Task: estimate the HSE06 on r²SCAN geometries result for an H atom (of a hydroxyl; nearest O at 1.014 and 1.64 Å; its O has Ga at 1.92 Å (which has 4 O), Ga at 2.12 Å (5 O), Zn at 2.28 Å (5 O)) at interstitial H (charge -1; as a hydroxyl; nearest metals Ga at 2.5 Å, Ga at 2.6 Å, Zn at 2.6 Å, In at 2.7 Å and Ga at 2.8 Å) in amorphous InGaZnO₄ generated with a cooling rate of 270 K/ps (remark: such values missed their lab check, which had only other elements; a learned potential made the glass; it may ionize in a larger cell; metals trap two of the electrons, and in HSE06 such forms are almost never as stable as charge +1; includes a lasting rearrangement of the glass).
Answer: quadrupolar coupling C_Q(²H) 0.164 MHz and asymmetry parameter η of the electric field gradient tensor 0.08